First-principles data

Formula	Case	Functional	Remark	Result
decomposition of surface-bound CH3CHC to surface-bound CH2CHC and hydrogen adatom on Ru(0001)	-	optB88-vdW//rev-vdW-DF2	the same calculation in rev-vdW-DF2 missed its lab check	forward activation barrier from the adsorbed reactant 0.78 eV
BH3* → BH2* + H* on Mo(110) precovered with 2.9 (CH3)3CN/nm²	supercell area of 1.75 nm²	rev-vdW-DF2	this method missed its lab check on clean surfaces' barriers; the barrier may be too high, as the path starts above the reactants' lowest state	forward activation barrier from the adsorbed reactant 0.43 eV; reverse E_a relative to isolated adsorbed products 0.68 eV